At the DFT-HSE06 level, C<sub>O</sub> in zinc monoxide shows a transition level ε(3+/4+) measured from the VBM of 0.59 eV, a transition level ε(3+/4+) measured down from the CBM of 1.94 eV, a transition level ε(-/0) measured from the VBM of 2.19 eV and a transition level ε(-/0) measured down from the CBM of 0.34 eV.
According to r2SCAN+U, the (100) face of tetragonal Ba<sub>2</sub>CoSi<sub>2</sub>O<sub>7</sub> (terminated by O over Ba, from the bulk band edges) has an electron affinity χ of 1.60 eV.